{"compound": "HOAc-aided hydrolytic cleavage of Si-O in SiF3-OSiH3 in water, SiF3-OSiH3 being a cluster model of SiO2", "system": "3 added explicit waters, c(etchant) = 1 mol/L, along the associative path", "method": "ωB97M-V/SMD//B3LYP-D4", "remark": "this method missed its lab check; no saddle was found, so a constrained structure stands in for it", "Gibbs energy of the first transition state relative to the separated reactants (Si-O forms, 25 °C) [kJ/mol]": 23.9}